Calculated properties

transition-state theory on optB88-vdW//r²SCAN+rVV10 predicts that the reaction O-H* + RuO4 → O-RuO3(OH)* at a full inhibitor layer of acetic acid (bound by AcOH + OH* → C2H3O2* + H2O; 3.4 per nm²), less one molecule per cell, on a-SiO2 slab with 4.1 surface OH per nm² (1.45 nm² supercell, gas pressure 10 Pa) (remark: not checked against measurements; one patch of a glass that a learned potential made; the product can fall back, so it assumes a further step that takes 1 s; the slab has a lower form; with estimated vibrations) has a log10 of the net rate per site in s⁻¹ at 150 °C, for this reaction in the absence of competing ones of -19.2, a log10 of the net rate per site in s⁻¹ at 250 °C, for this reaction in the absence of competing ones of -17.8 and a log10 of the net rate per site in s⁻¹ at 350 °C, for this reaction in the absence of competing ones of -16.9.